Computed values

Task: estimate the LAK result for ordered LiTa$_{0.5}$Nb$_{0.5}$O$_3$ in C2 (remark: doubtful: it includes the strain energy of another functional's geometry).
Answer: energy of mixing ΔE$_{mix}$ (reference states: LiNbO$_3$ and LiTaO$_3$, both in space group C2/m) 0.545 meV per atom